First-principles data

Formula  System  Functional  Remark  Result
polar orthorhombic (Pca21) Hf0.5Zr0.5O2 with Al on 12.5% of the cation sites and F on 6.25% of the anion sites  stress-free, one quasi-random Hf14Zr14Al4O60F4 cell, lowest unconstrained path found for polarization reversal in 32 formula units  HSE06 on r²SCAN+rVV10 geometries  not checked against measurements; a more distorted form of the stress-free polar phase is lower  switching barrier 39.1 meV per formula unit
wurtzite Al0.67Sc0.33N with Y on 12.5% of the cation sites  stress-free, one quasi-random Al26Sc16Y6N48 cell, uniform polarization reversal through the layered hexagonal structure  HSE06 on r²SCAN+rVV10 geometries  not checked against measurements  switching barrier 90.0 meV per formula unit
polar orthorhombic (Pca21) ZrO2 with Y on 6.25% of the cation sites and compensating vacancies on 1.56% of the O sites  (111) film at +2% biaxial strain, one quasi-random Zr30Y2O63 cell, uniform polarization reversal with oxygen crossing the cation planes, through Pbcm  r2SCAN meta-GGA  not checked against measurements  switching barrier 158.8 meV per formula unit; energy of the reversed state relative to the start, with the dopants left in place -2.3 meV per formula unit; spontaneous polarization (half the charge switched along c) 72.4 μC/cm²
Hf₀.₅Zr₀.₅O₂ in the polar orthorhombic Pca2_1 structure with Nb replacing 12.5% of the cations and 3.12% of the cation sites left empty for charge compensation  zero stress, single Zr₁₄Hf₁₃Nb₄O₆₄ SQS cell, homogeneous polarization switching with polar and spacer layers interchanged  r²SCAN+rVV10  not checked against measurements; the band's highest image may be no saddle  switching barrier 57.1 meV per formula unit
wurtzite GaN with Sc on 25% of the cation sites  stress-free, one quasi-random Ga36Sc12N48 cell, uniform polarization reversal through the layered hexagonal structure  r²SCAN+rVV10  not checked against measurements  switching barrier 268.2 meV per formula unit; energy of the reversed state relative to the start, with the dopants left in place 2.2 meV per formula unit
wurtzite AlN with 4.17% Mg and 4.17% Sn on the cation sublattice  fully relaxed, one Al₄₄Mg₂Sn₂N₄₈ SQS, lowest unconstrained polarization switching pathway found for 48 f.u.  r²SCAN+rVV10  not checked against measurements  switching barrier 86.8 meV per formula unit
charge-compensated Y/Sc co-doped polar orthorhombic Hf₀.₅Zr₀.₅O₂ (Pca2_1) with Y on 6.25% and Sc on 6.25% of cation sites and vacancies on 3.12% of O sites  zero stress, one Hf₁₄Zr₁₄Y₂Sc₂O₆₂ SQS supercell, coherent switching path through the t-phase  HSE06 on r²SCAN+rVV10 geometries  not checked against measurements; the polar phase is strongly distorted; probably an upper bound  switching barrier 23.1 meV per formula unit
polar orthorhombic (Pca21) Hf0.5Zr0.5O2 with Y on 6.25% of the cation sites and compensating vacancies on 1.56% of the O sites  (001) film at 0% biaxial strain, one quasi-random Hf15Zr15Y2O63 cell, uniform polarization reversal through the tetragonal structure  r²SCAN+rVV10  not checked against measurements  switching barrier 47.5 meV per formula unit; energy of the reversed state relative to the start, with the dopants left in place 16.5 meV per formula unit; spontaneous polarization (half the charge switched along c) 48.6 μC/cm²
polar orthorhombic (Pca21) Hf0.5Zr0.5O2 with Sr on 3.12% of the cation sites and compensating vacancies on 1.56% of the O sites  stress-free, one quasi-random Zr16Hf15SrO63 cell, uniform polarization reversal with oxygen crossing the cation planes, through Pbcm  HSE06 on r²SCAN+rVV10 geometries  not checked against measurements  switching barrier 174.7 meV per formula unit
polar orthorhombic (Pca21) HfO2 with Mg on 3.12% of the cation sites and compensating vacancies on 1.56% of the O sites  (001) film at -1% biaxial strain, one quasi-random Hf31MgO63 cell, uniform polarization reversal with the polar and spacer layers swapping roles  GGA-PBEsol  not checked against measurements  switching barrier 74.0 meV per formula unit; energy of the reversed state relative to the start, with the dopants left in place 21.6 meV per formula unit; spontaneous polarization (half the charge switched along c) 54.2 μC/cm²
Pca2₁ ZrO₂ with 3.12% Mg on cation sites, compensated by vacancies on 1.56% of O sites  (001) film, ε_xx = ε_yy = -1%, single SQS cell (Zr₃₁MgO₆₃), lowest unconstrained switching pathway found, 32 f.u. switched  GGA-PBEsol  not checked against measurements; the path passes a structure below both polar states  switching barrier 28.2 meV per formula unit
Pca2₁ HfO₂ with 6.25% Co on cation sites, compensated by vacancies on 3.12% of O sites  fully relaxed, one Hf₃₀Co₂O₆₂ SQS, lowest unconstrained polarization switching pathway found for 32 f.u.  GGA-PBEsol  not checked against measurements  switching barrier 33.7 meV per formula unit
Ce-substituted Pca2₁ Hf₀.₅Zr₀.₅O₂, 6.25% of cation sites  (111) thin film, in-plane biaxial strain +2%, one Hf₁₅Zr₁₅Ce₂O₆₄ quasirandom supercell, homogeneous ferroelectric switching with the path passing through the tetragonal polymorph  DFT-LDA  not checked against measurements; the tetragonal structure is distorted  switching barrier 33.6 meV per formula unit; energy of the reversed state relative to the start, with the dopants left in place -4.8 meV per formula unit; spontaneous polarization (half the charge switched along c) 48.6 μC/cm²
wurtzite Al₀.₇₅Sc₀.₂₅N doped with 2.08% Lu on the cation sites  zero external stress, single Al₃₅Sc₁₂LuN₄₈ SQS cell, concerted ferroelectric switching via layered hexagonal geometry  r2SCAN meta-GGA  not checked against measurements  switching barrier 128.0 meV per formula unit; energy of the reversed state relative to the start, with the dopants left in place 7.4 meV per formula unit; spontaneous polarization (half the charge switched along c) 116.4 μC/cm²
wurtzite GaN doped with 4.17% B on the cation sites  ε = -1% (biaxial), (0001) film, Ga₄₆B₂N₄₈ SQS supercell, collective wurtzite-to-wurtzite inversion via the layered-hexagonal geometry  HSE06 on r²SCAN+rVV10 geometries  not checked against measurements  switching barrier 574.2 meV per formula unit
wurtzite AlN with In on 16.7% of the cation sites  (0001) film at +2% biaxial strain, one quasi-random Al40In8N48 cell, lowest unconstrained path found for polarization reversal in 48 formula units  r2SCAN meta-GGA  not checked against measurements  switching barrier 81.5 meV per formula unit
polar orthorhombic (Pca21) Hf₀.₅Zr₀.₅O₂ with Y on 6.25% of the cation sites and F on 3.12% of the anion sites  zero stress, one Hf₁₅Zr₁₅Y₂O₆₂F₂ SQS supercell, coherent switching path through the t-phase  DFT-LDA  not checked against measurements  switching barrier 55.5 meV per formula unit; energy of the reversed state relative to the start, with the dopants left in place 11.9 meV per formula unit; spontaneous polarization (half the charge switched along c) 52.7 μC/cm²
C-substituted Pca2₁ ZrO₂, 3.12% of cation sites  zero stress, one Zr₃₁CO₆₄ SQS supercell, coherent switching path through the t-phase  r²SCAN+rVV10  not checked against measurements  switching barrier 80.2 meV per formula unit; energy of the reversed state relative to the start, with the dopants left in place 0.0 meV per formula unit; spontaneous polarization (half the charge switched along c) 51.1 μC/cm²
Ce-substituted Pca2₁ HfO₂, 6.25% of cation sites  ε = -3% (biaxial), (111) film, Hf₃₀Ce₂O₆₄ SQS supercell, uniform P reversal, oxygen moving across the cation planes via a Pbcm structure  r²SCAN+rVV10  not checked against measurements  switching barrier 132.5 meV per formula unit; energy of the reversed state relative to the start, with the dopants left in place 8.8 meV per formula unit; spontaneous polarization (half the charge switched along c) 66.7 μC/cm²; spontaneous polarization (normal to the film) 40.3 μC/cm²
wurtzite GaN with 12.5% Mg and 12.5% Zr on the cation sublattice  fully relaxed, one Ga₃₆Mg₆Zr₆N₄₈ SQS, lowest unconstrained polarization switching pathway found for 48 f.u.  GGA-PBEsol  not checked against measurements  switching barrier 82.1 meV per formula unit
polar orthorhombic (Pca21) HfO2  (111) film at +3% biaxial strain, lowest unconstrained path found for polarization reversal in 32 formula units  GGA-PBEsol  not checked against measurements  switching barrier 26.5 meV per formula unit
polar orthorhombic (Pca21) ZrO2 with Ti on 6.25% of the cation sites  (001) film at 0% biaxial strain, one quasi-random Zr30Ti2O64 cell, uniform polarization reversal with oxygen crossing the cation planes, through Pbcm  HSE06 on r²SCAN+rVV10 geometries  not checked against measurements  switching barrier 155.6 meV per formula unit
wurtzite GaN doped with 16.7% Y on the cation sites  ε = -1% (biaxial), (0001) film, Ga₄₀Y₈N₄₈ SQS supercell, collective wurtzite-to-wurtzite inversion via the layered-hexagonal geometry  r2SCAN meta-GGA  not checked against measurements  switching barrier 478.3 meV per formula unit; energy of the reversed state relative to the start, with the dopants left in place 3.7 meV per formula unit
wurtzite AlN with 25% Ca and 25% Hf on the cation sublattice  zero external stress, single Al₂₄Ca₁₂Hf₁₂N₄₈ SQS cell, concerted ferroelectric switching via layered hexagonal geometry  r2SCAN meta-GGA  not checked against measurements  switching barrier 114.6 meV per formula unit; energy of the reversed state relative to the start, with the dopants left in place -7.9 meV per formula unit; spontaneous polarization (half the charge switched along c) 95.9 μC/cm²